Calculated properties

Q: What does ensemble Monte Carlo (on r²SCAN's valleys corrected by HSE06) give for chalcopyrite MgSnAs$_2$?
A: The average electron transit velocity for the first 50 nm traveled in a 100 kV/cm field at 600 K is 2.98 10⁷ cm/s and the v$_{drift}$ (electrons, F = 100 kV/cm, T = 600 K) is 0.34 10⁷ cm/s.

Task: estimate the ensemble Monte Carlo (on r²SCAN's valleys corrected by HSE06, with an input set by hand) result for Ag$_2$ZnSiO$_4$ in Pc, #7 (bands: hse06, direction: fastest, kelvin: 600, field: 100, length: 50, screening: 0.01) (remark: with an input chosen by hand).
Answer: average electron transit velocity for the first 50 nm traveled in a 100 kV/cm field at 600 K 2.18 10⁷ cm/s and electron drift mobility in the field direction from Monte Carlo simulation at 600 K 550 cm² V⁻¹ s⁻¹

Task: estimate the ensemble Monte Carlo (on r²SCAN's valleys corrected by HSE06) result for HgLi2GeO4 in Pmn21, orthorhombic (bands: hse06, direction: fastest, kelvin: 600, field: 100, length: 50).
Answer: average electron transit velocity for the first 50 nm traveled in a 100 kV/cm field at 600 K 0.48 10⁷ cm/s and electron drift mobility in the field direction from Monte Carlo simulation at 600 K 53 cm² V⁻¹ s⁻¹